Simulation summary

rock-salt ZrC, single platinum impurity atom by DFT (r2SCAN) → solution energy of Pt on the C site 2.03 eV, enthalpy of solution of Pt substituting for C at the solubility limit 3.73 eV, ΔV per Pt-for-C substitution 16.9 Å3